With PET-OMat-S (machine-learned potential), we obtain for Re$_2$Ta (I4/mmm) a lowest zone-center optical phonon frequency (negative if imaginary) of 103.2 1/cm.
With SevenNet-0 (machine-learned potential), we obtain for TiSiC$_2$ (Cm) a lowest zone-center optical phonon frequency (negative if imaginary) of 112.8 1/cm.
With SevenNet-l3i5 (machine-learned potential), we obtain for ZnCu$_2$Ni (P4/mmm) a lowest zone-center optical phonon frequency (negative if imaginary) of 157.8 1/cm.
With DFT (LDA), we obtain for ZnHgO$_2$ (R3m) a lowest zone-center optical phonon frequency (negative if imaginary) of 26.34 1/cm.
With SevenNet-l3i5 (machine-learned potential), we obtain for RuPd$_2$PtSi$_4$ (Pm) a lowest zone-center optical phonon frequency (negative if imaginary) of 62.10 1/cm.
Calculations on Ga$_3$InAs$_4$ (Amm2) with SevenNet-0 (machine-learned potential) yield a lowest zone-center optical phonon frequency (negative if imaginary) of 52.22 1/cm.
With rev-vdW-DF2, we obtain for Cd3H4O5 (P-3m1) a lowest zone-center optical phonon frequency (negative if imaginary) of 27.38 1/cm.
Calculations on GaNaSe$_2$ (I4/mcm) with DFT-r2SCAN yield a lowest zone-center optical phonon frequency (negative if imaginary) of 63.95 1/cm.